Simulation summary

Calculations on C₂H₂* dissociation to 2 CH* on Rh(111) pre-covered with 4.0 C atoms/nm² (periodic surface cell of 1.01 square nanometres) with harmonic transition-state theory on rev-vdW-DF2 (remark: this method missed its lab check on clean surfaces' barriers; the barrier may be far too high, as the top wasn't joined to the reactant; no saddle, as the path falls straight to the products) yield a log10 of the rate constant of the forward reaction in s⁻¹ at 200 °C of 5.4, a log10 of the rate constant of the forward reaction in s⁻¹ at 300 °C of 6.7, a log10 of the rate constant of the forward reaction in s⁻¹ at 400 °C of 7.6 and a log10 of the reverse reaction rate per site in s⁻¹ at unit coverages and 300 °C of 4.8.
Calculations on an O atom (bonded to 2 In and 1 Ga; 3.91 Å from the defect) at an O vacancy (charge +2; the missing O was bonded to 2 In, 1 Ga and 1 Zn; nearest metals In at 2.4 Å, In at 2.5 Å, Zn at 2.5 Å, Ga at 2.9 Å and Ga at 3.4 Å) in a-InGaZnO₄ model prepared by cooling at 3 K/ps with LAK on r2SCAN geometries (remark: such values missed their lab check; a learned potential made the glass) yield a ¹⁷O quadrupole coupling C_Q (eQV_zz/h) of 5.21 MHz.
Calculations on gaseous PEt with ωB97M-V//PBE0-D3(BJ) yield a ground-spin-state multiplicity of 3.
With harmonic transition-state theory on RPBE//rev-vdW-DF2, we obtain for the reaction NH3* → NH2* + H* on Mo(110) precovered with 1.1 C6H6 per nm² (1.75 nm² cell) (remark: any barrier to entering the layer is left out) a log₁₀ of the reaction probability per gas-surface collision at 300 °C, without blocking by the layer of -5.7.
With harmonic transition-state theory on r2SCAN+rVV10//rev-vdW-DF2, we obtain for the elementary step Si₂H₆* + I* → SiH₃SiH₂* + HI* on Cu(111) (remark: the same calculation in rev-vdW-DF2 missed its lab check on barriers; an adsorbate has partly split; close to its periodic image, so may depend on the cell's size; only an estimate, as no saddle converged) a log10 of the site-normalized forward rate constant in s⁻¹ at unit coverages, 200 °C of -4.7, a log10 of the site-normalized forward rate constant in s⁻¹ at unit coverages, 300 °C of -1.6 and a log10 of the site-normalized forward rate constant in s⁻¹ at unit coverages, 400 °C of 0.6.
Calculations on the gas-phase dissociative electron attachment e⁻ + Se(NEtMe)(OH) → Se(NEtMe) + OH⁻ with r2SCAN-D4//ωB97X-D3(BJ) (remark: not checked against measurements) yield a thermochemical threshold E_th(0 K) of 0.84 eV.
Calculations on the Σ67 (776)[1-10] symmetric tilt grain boundary in bcc W with LAK + Landauer transport (remark: the same calculation in r2SCAN missed its lab check) yield an area-normalized resistance of 1.73 fΩ m², a mean electron reflectance of 56.1 % and a G/A (Landauer) of 0.3236 ×10¹⁵ S/m².
Calculations on the vapor-phase conversion of TaF₅ to Ta(N(CH₃)₂)F₄ by protonolysis with HN(CH₃)₂ (byproduct HF) with ωB97M-V//ωB97X-D3(BJ) (remark: this method missed its lab check on transition metals' reaction enthalpies) yield a ΔH of reaction at 298 K of 49.9 kJ mol⁻¹, a reaction Gibbs energy Δ_rG at 100 °C and 1 bar of 54.1 kJ mol⁻¹, a reaction Gibbs energy Δ_rG at 200 °C and 1 bar of 55.5 kJ mol⁻¹, a reaction Gibbs energy Δ_rG at 300 °C and 1 bar of 56.8 kJ mol⁻¹ and a reaction Gibbs energy Δ_rG at 400 °C and 1 bar of 58.0 kJ mol⁻¹.
Calculations on Pᵢ in 3C-gallium phosphide (charge 0, spin 1/2, about Cs symmetry, nucleus: Ga with 4 P at 2.33 to 2.41 Å, 2.78 Å from the atom with the most spin, mean of 2 alike) with PBEsol on HSE06 geometries (remark: the isotropic part lacks core polarization) yield a ⁶⁹Ga isotropic hyperfine coupling of 32.6 MHz and a dipolar hyperfine coupling T(⁶⁹Ga) (A∥ = A_iso + 2T) of -1.54 MHz.
With r2SCAN-D4//ωB97X-D3(BJ), we obtain for gaseous BBr3(SMe2) (name: tribromo(dimethyl sulfide)boron) (remark: not checked against measurements; DFT may falsely share the charge between the ion's pieces) an adiabatic ionization energy (cation is a weakly bound complex of fragments) of 8.63 eV.
Calculations on Si at the coincidence interface of Ir(111) with Ti-terminated TiN(111) (substituting on the most compressed Ir site, one solute atom per 1.02 nm², matched at 16:13 surface cells, rotated by 13.9°, TiN strained by 0.8% and 0.8%) with r2SCAN meta-GGA (remark: not checked against measurements; an idealized interface, with no sites tried inside the TiN) yield an impurity segregation energy with respect to the substitutional position in bulk Ir (negative = attractive) of -0.04 eV.
Calculations on the reactant complex of the gas-phase abstraction Mo(PhEt)2 + H → Mo(cyclo[C(CH2CH2)CHCHCHCHCH])(PhEt) + H2 (doublet; PhEt: ethylbenzene) with PBE0-D3(BJ)//ωB97X-D3(BJ) (remark: not checked against measurements) yield a ΔH(298 K) relative to separated reactants of -1.7 kJ mol⁻¹.
Calculations on the hafnium monosilicide(111) surface [Pnma, No. 62] (outer planes as cut: Hf/Si/Hf/Si at depths of 0.0/0.3/0.4/1.1 Å, axes: 6.9 × 3.8 × 5.2 Å) with rev-vdW-DF2 (remark: not checked against measurements) yield a specific surface energy of 2.4 J/m2.
With HSE06 on r2SCAN geometries, we obtain for an O atom (bonded to 1 In and 3 Zn; 3.13 Å from the defect) at an O vacancy (charge 0; the missing O was bonded to 2 In and 2 Zn; nearest metals In at 1.4 Å, Zn at 2.1 Å, In at 2.7 Å, Zn at 3.2 Å and Zn at 3.3 Å) in amorphous indium zinc oxide with an atomic In:Zn ratio of 1:3 (remark: such values missed their lab check; a learned potential made the glass; includes a lasting rearrangement of the glass) a ¹⁷O quadrupole coupling C_Q (eQV_zz/h) of 2.60 MHz.
With HSE06 on r2SCAN+rVV10 geometries, we obtain for a freestanding (011)-oriented ZrO₂ thin film 4 cation layers thick, cut from the ferroelectric orthorhombic Pca2_1 phase (polar axis [001], positive face: F⁻ added, negative face: O → F, 1 each per 38 Å²) (remark: not checked against measurements) a specific surface energy (mean of both faces, relative to the crystal and free HF and H2O at 0 K) of 0.7 J/m2, an E_form referenced to monoclinic P21/c bulk and free molecular HF and H₂O at 0 K of 490.0 meV per cation, an energy of the parent bulk crystal relative to the bulk monoclinic (P21/c) phase of 62.7 meV per cation and a ΔE_vac (P+ surface minus P− surface) of 1.92 eV.
Calculations on the band of the antisymmetric Si-O stretch of O bonded to two Si (one mode per cell) at the reacting site after the step O-H* + Si(nPr)(OMe)3 → O-Si(nPr)(OMe)2* + MeOH on amorphous SiO₂ with a surface OH density of 4.1 nm⁻² (slab model with a cell area of 1.5 nm²) with rev-vdW-DF2 (remark: such values missed their lab check in r2SCAN+rVV10; one small patch, and a learned potential made the glass; the product may have lower forms) yield an ω_harm of 1126 cm-1.
Calculations on a surface In atom (bonded to 5 O, and to Cl of the adsorbate; 1.2 Å below the adsorbate-free surface's top heavy atom) beside the adsorbed product of the step MoO2Cl2 → MoO2Cl* + Cl* on bare bixbyite In2O3(111) (coverage 0.56 per nm²) with HSE06 ΔSCF on r2SCAN+rVV10 geometries (remark: its lab check passed, but had no case like this; the product may have lower forms) yield a binding energy offset of the indium 3d5/2 photoemission peak from the substrate's own peak of 0.36 eV.
With HSE06 hybrid DFT, we obtain for Ni_Si in sinoite (disilicon dinitride oxide) (ground-state structure at each charge state q) (remark: not checked against measurements) a (2−/−) CTL above the VBM of 3.36 eV, a rate of change with pressure of E_T − E_V for the (-1/-2) level of 31 meV/GPa and a d[E_C − ε(-1/-2)]/dP of 27 meV/GPa.
Calculations on Pca2_1 ZrO₂ with 12.5 cat.% Y filling consecutive cation layers one by one along the a axis and compensating V_O on 3.12% of O sites (zero stress, Zr₂₈Y₄O₆₂ supercell, homogeneous switching with the polar and spacer layers exchanging roles) with r2SCAN+rVV10 (remark: the polar phase is strongly distorted) yield a V‡ per cation site of 34.48 Å³ and a calculated band gap E_g (at the transition state) of 3.6 eV.
With HSE06 hybrid DFT, we obtain for the (Hᵢ–Ge_Si) defect complex in diamond cubic silicon [Fd-3m, No. 227] (charge 0, spin 1/2, about C3v symmetry, nucleus: Si with 1 H at 1.58 Å and 3 Si at 2.32 Å, 3.29 Å from the atom with the most spin) (remark: this charge is never the stable one; probably depends on the cell's size) a N↑ − N↓ in the atom's Voronoi cell of 0.131 electrons, a PAW-sphere s spin population of the atom of 0.011 electrons, a PAW-sphere p spin population of the atom of 0.059 electrons and a d-orbital spin population in the atom's PAW sphere of -0.001 electrons.
With r2SCAN-D4/SMD//B3LYP-D4 with 12 explicit outer waters, we obtain for the aqueous equilibrium [Ce(H2O)8]³⁺ + H3SiO4⁻ ⇌ [Ce(H3SiO4)(H2O)7]²⁺ + H2O (ligand, in any protonation state: silicate) (remark: the same calculation in ωB97M-V/SMD missed its lab check; the method's mean absolute error on like measurements is 1.9 log units; Ce's f orbital was held fixed, which can move it by several kJ/mol) a binding constant expressed as log10 K at 25 °C of 4.5.
With B2GP-PLYP-D3(BJ)//ωB97X-D3(BJ), we obtain for the gas-phase dissociative ionization e⁻ + Rh(NH2)(chd) → Rh(chd) + NH2⁺ + 2 e⁻ (chd: 1,3-cyclohexadiene) (remark: not checked against measurements) a thermochemical threshold E_th(0 K) of 14.86 eV.
Calculations on Sb_Y in YAl₃N₄ [Cm, No. 8] (chemically ordered alloy) with r2SCAN with HSE06 band edges yield a zero-phonon line for hole capture in charge state +1 of 2.54 eV, a Franck-Condon shift d_FC for capture of a hole by a center of charge +1 of 1.08 eV, a mean phonon energy ħω for hole capture at q = +1 of 58 meV, a lower limit of the Huang-Rhys parameter for hole capture at q = +1 of 18.7, a classical barrier for nonradiative hole capture in charge state +1 of 0.49 eV and a free-to-bound emission linewidth at 300 K (hole capture in charge state +1) of 0.66 eV.
With ωB97M-V with measured sublimation enthalpies, we obtain for the reaction Ru(CH2CHCHCH2)(PhEt)(g) + 14/5 N2H4(g) → Ru(s) + 4/5 PhEt(g) + 28/5 HCN(g) + 34/5 H2(g) (PhEt: ethylbenzene) (remark: this method missed its lab check) a ΔH_298K for the reaction of 3.35 eV.